Calculated properties

Task: estimate the r2SCAN result for Pt<sub>7</sub>InSb<sub>2</sub> (I4/mmm).
Answer: occupation n_5d per Pt atom 9.1, normalized first moment of the occupied Pt 5d projected density of states about E<sub>F</sub> -3.29 eV, occupation n_5s per In atom 1.1, normalized first moment of the occupied In 5s projected density of states about E<sub>F</sub> -6.78 eV, occupation n_5p per In atom 2.1 and normalized first moment of the occupied In 5p projected density of states about E<sub>F</sub> -4.69 eV

Task: estimate the r2SCAN result for ZrAuInGa (Pmmm).
Answer: occupation n_5p per In atom 2.1, normalized first moment of the occupied In 5p projected density of states about E<sub>F</sub> -3.83 eV, occupation n_4s per Ga atom 1.2, normalized first moment of the occupied Ga 4s projected density of states about E<sub>F</sub> -6.37 eV, occupation n_4p per Ga atom 2.2 and normalized first moment of the occupied Ga 4p projected density of states about E<sub>F</sub> -3.27 eV